Computed values

trigonal Pd₂Fe₇ (space group #162), with the lattice vectors of Co₂Fe₇ | r2SCAN (remark: doubtful: the cells may be in different spin or electronic states, so their differences needn't come from the stated change) | lowest optical phonon frequency at Γ (imaginary shown as negative): 26.54 1/cm
In2Ga4AsP3Sb2 (space group C2) | PET-OMat-S+D3(BJ) (machine-learned potential) | Debye temperature from elastic constants: 265.9 K
tetragonal ZrO₂, sheared by +3% between the [100] and [001] axes | rigid-ion Morse (force field) (remark: doubtful) | E_strained − E_unstrained: 3.437 meV per atom | shearing stress (τ): 3.326 GPa
K2HOCl (space group P21/m) | r2SCAN+D4 | lowest optical phonon frequency at Γ (imaginary shown as negative): 57.37 1/cm | orientationally averaged electronic relative permittivity ε_r,∞: 2.289 | zero-frequency electronic refractive index (directional average): 1.513